Simulation summary

Calculations on free holes in strontium zirconium oxide Sr₂Zr₇O₁₆ (R-3, No. 148) with HSE06+SOC yield a Seebeck coefficient (1e+18 cm⁻³ doping, 600 K) of 718 μV K⁻¹, a Seebeck coefficient (1e+19 cm⁻³ doping, 600 K) of 520 μV K⁻¹, a Seebeck coefficient (1e+20 cm⁻³ doping, 600 K) of 322 μV K⁻¹ and a Seebeck coefficient (1e+21 cm⁻³ doping, 600 K) of 132 μV K⁻¹. Calculations on holes in Cu2InBSe4 (I-4) with r²SCAN+SOC (remark: The undoped crystal's own electrons and holes change the coefficient by 10 μV/K or more up to 10¹⁸ per cm³ at 900 K, and the second set's often at heavier doping and lower temperature too. Those values hang on the gap, and on giving electrons and holes the same relaxation time. r2SCAN usually makes a gap too narrow. HSE06 gives these bands a gap of 1.63 eV) yield a Seebeck coefficient (1e+18 cm⁻³ doping, 600 K) of 728 μV K⁻¹, a Seebeck coefficient (1e+19 cm⁻³ doping, 600 K) of 531 μV K⁻¹, a Seebeck coefficient (1e+20 cm⁻³ doping, 600 K) of 336 μV K⁻¹ and a Seebeck coefficient (1e+21 cm⁻³ doping, 600 K) of 162 μV K⁻¹.